{"formula": "Mg12Hf11CrB47C", "sg": "Cm, no. 8", "xc": "PBEsol", "mass density [g/cm³]": 6.81, "energy above the convex hull of competing phases [meV/atom]": 50, "DOS at EF [per eV per atom]": 0.15}
{"formula": "Ti13S24 (titanium sulfide)", "sg": "P-1, no. 2", "xc": "r2SCAN", "mass density [g/cm³]": 3.24, "energy above the convex hull of competing phases [meV/atom]": 0, "cohesive energy Ec [eV per atom]": 5.10, "DOS at EF [per eV per atom]": 0.40}
{"formula": "Mg4Co2Rh5P6 (magnesium cobalt rhodium phosphide)", "sg": "I4/mmm, no. 139", "xc": "r2SCAN", "mass density [g/cm³]": 6.55, "energy above the convex hull of competing phases [meV/atom]": 23, "cohesive energy Ec [eV per atom]": 4.51, "DOS at EF [per eV per atom]": 0.28}
{"formula": "Co-Ir-Pt compound Co2IrPt", "sg": "Pmma, no. 51", "xc": "r2SCAN", "mass density [g/cm³]": 16.10, "energy above the convex hull of competing phases [meV/atom]": 48, "cohesive energy Ec [eV per atom]": 5.58, "DOS at EF [per eV per atom]": 0.76}
{"formula": "Os3As2S4", "sg": "P21/c, no. 14", "xc": "r2SCAN", "mass density [g/cm³]": 9.63, "energy above the convex hull of competing phases [meV/atom]": 60, "cohesive energy Ec [eV per atom]": 5.06}
{"formula": "PdInTe2 (palladium indium telluride)", "sg": "P-3m1, no. 164", "xc": "r2SCAN+rVV10", "mass density [g/cm³]": 6.69, "energy above the convex hull of competing phases [meV/atom]": 92, "cohesive energy Ec [eV per atom]": 3.36, "DOS at EF [per eV per atom]": 0.26}
{"formula": "BeV2O6 (beryllium vanadium oxide)", "sg": "P-1, no. 2", "xc": "r2SCAN+U", "mass density [g/cm³]": 2.56, "energy above the convex hull of competing phases [meV/atom]": 26}
{"formula": "YGe2 (yttrium germanide)", "sg": "Cmcm, no. 63", "xc": "r2SCAN", "mass density [g/cm³]": 6.03, "energy above the convex hull of competing phases [meV/atom]": 33, "cohesive energy Ec [eV per atom]": 4.61, "DOS at EF [per eV per atom]": 0.43}
{"formula": "RuC16S7F48", "sg": "Cm, no. 8", "xc": "r2SCAN+rVV10", "mass density [g/cm³]": 2.50, "energy above the convex hull of competing phases [meV/atom]": 579, "cohesive energy Ec [eV per atom]": 3.85}
{"formula": "Pd-Tl compound PdTl2", "sg": "I4/mcm, no. 140", "xc": "r2SCAN", "mass density [g/cm³]": 12.65, "energy above the convex hull of competing phases [meV/atom]": 5, "cohesive energy Ec [eV per atom]": 2.92, "DOS at EF [per eV per atom]": 0.40}
{"formula": "D019 La3Al", "xc": "r2SCAN", "mass density [g/cm³]": 5.95, "energy above the convex hull of competing phases [meV/atom]": -25, "cohesive energy Ec [eV per atom]": 4.11, "DOS at EF [per eV per atom]": 1.16, "measured": "density = 5.971 g/cm³ (hexagonal, X-ray density)"}
{"formula": "TcB3O8", "sg": "P212121, no. 19", "xc": "r2SCAN+rVV10", "mass density [g/cm³]": 2.84, "energy above the convex hull of competing phases [meV/atom]": 48, "cohesive energy Ec [eV per atom]": 6.11}